Formula; Space group; Case; Theory; Remark; Result
wurtzite GaN; P63mc; Fe on Ga's site next to a vacancy of N, charge +2, spin 2, about Cs symmetry, nucleus: Ga with 4 N at 1.94 to 1.96 Å, 3.2 Å from the atom with the most spin, mean of 2 alike; HSE; the isotropic part lacks core polarization; "Fermi contact term for ⁶⁹Ga 12.6 MHz; ⁶⁹Ga anisotropic hyperfine parameter b (A∥ = a + 2b) 1.31 MHz"
Mg-Sn co-doped wurtzite AlN with 25% Mg and 25% Sn on the cation sites; -; zero external stress, random alloy modelled by one Al24Mg12Sn12N48 SQS; r²SCAN; the same calculation in r2SCAN+rVV10 missed its lab check; thickness-extensional coupling factor squared, k_t² 8.1 %
gas-phase dissociative ionization e⁻ + ZrCpF3 → ZrCpF2 + F⁺ + 2 e⁻; -; -; ωB97M-V//ωB97X-D3(BJ); not checked against measurements; thermodynamic threshold (T = 0 K) 23.87 eV
first transition state in the aqueous cleavage of the Si-O bond of C6H18O3Si3 (SMILES C[Si]1(C)O[Si](C)(C)[O:2][Si:1](C)(C)O1, between its mapped atoms) by acid hydrolysis with H3O⁺; -; "3 further explicit waters, etchant at 1 mol/L, associative path; at this point: Si-O forms and H transfer"; ωB97M-V/SMD//B3LYP-D4; -; "Si–O(leaving group) Wiberg bond index 0.74; q_IAO(central Si) 1.66 e; partial charge on the leaving oxygen from intrinsic atomic orbital analysis -0.97 e; WBI of the forming Si–O bond 0.16"
isolated neutral F–Ir atom pair; -; lowest electronic state found, relative to the separated-atom limit; scalar-relativistic Hartree-Fock; not checked against measurements; "two-body interaction energy at 0.2 Å separation 10767.2 eV; two-body interaction energy at 0.25 Å separation 6642.2 eV; two-body interaction energy at 0.3 Å separation 4276.0 eV; two-body interaction energy at 0.35 Å separation 2847.3 eV; two-body interaction energy at 0.4 Å separation 1972.2 eV; two-body interaction energy at 0.45 Å separation 1408.5 eV"
MoS2 with 4 layers stacked AbA, CaC, AbA, BaB from the bottom up; -; sites labeled bottom to top, uppercase for anions and lowercase for cations; rev-vdW-DF2 with spin-orbit coupling; not checked against measurements; "change in average atomic-site electrostatic potential from layer 1 to layer 2 (numbered from the bottom up) 70.0 mV; change in average atomic-site electrostatic potential from layer 2 to layer 3 (numbered from the bottom up) -62.0 mV; change in average atomic-site electrostatic potential from layer 3 to layer 4 (numbered from the bottom up) -10.3 mV"
single Cl-for-O substitution in an amorphous oxide with cation composition In:Ga:Zn = 2:1:2; -; site average; HSE; "a learned potential made the glass; not checked against measurements; some of its traps are shallow in r2SCAN, and may ionise in a larger cell"; transition level ε(-/+) measured down from the CBM -0.89 eV
gaseous cyclo[CH(SiH3)CHCHCHCH]; -; 10 Pa in a N2 background of 100 Pa; unimolecular rate theory on PBE0-D3(BJ); "the same calculation in ωB97M-V missed its lab check on main-group rates; faster routes may be missing"; "log10 of an upper bound on the total one-step unimolecular decomposition rate in s⁻¹ at 100 °C -21.0; log10 of an upper bound on the total one-step unimolecular decomposition rate in s⁻¹ at 200 °C -12.6; log10 of an upper bound on the total one-step unimolecular decomposition rate in s⁻¹ at 300 °C -7.1; log10 of an upper bound on the total one-step unimolecular decomposition rate in s⁻¹ at 400 °C -3.3; T at which k_uni,max = 0.01 s⁻¹ (upper bound, all one-step unimolecular decomposition channels) 445 °C"